DFT results

- AlN (aluminium nitride), oxygen-lithium pair (O(N)–Li(Al)), charge 0, spin 1/2, about Cs symmetry, nucleus: Li with 3 N at 1.92 to 2.35 Å and 1 O at 2.03 Å, part of the defect, 2.35 Å from the atom with the most spin: hybrid DFT (HSE06) (remark: the sign means little, as η is near 1) nuclear quadrupole coupling constant of lithium-7 -0.34 MHz, electric field gradient asymmetry parameter 0.96